With r2SCAN, we obtain for ScCo2NiB [P4/mmm] a net moment of 0.00 μB/atom.

Calculations on AlZr₃Si₂Se₃ [Pmm2] with r2SCAN yield a net moment of 0.00 μB/atom.

With r2SCAN, we obtain for YMn₃SnB [P6/mmm] a net moment of 1.17 μB/atom.

Calculations on Al₁₉VTe₁₀S₂₀ [P1] with r2SCAN+rVV10 (remark: the magnetic order is undecided) yield a net moment of 0.04 μB/atom.

With r2SCAN, we obtain for dinickel germanide (Ni₂Ge) [C2/c] a net moment of 0.00 μB/atom.

With r2SCAN+U, we obtain for Sr2FeScO5 [P21/c] a net moment of 0.00 μB/atom.

Calculations on TcOs₃ [P6₃/mmc] with r2SCAN yield a net moment of 0.00 μB/atom.

Calculations on Cs₂TiTe₃ [C2/m] with r2SCAN+rVV10 yield a net moment of 0.00 μB/atom.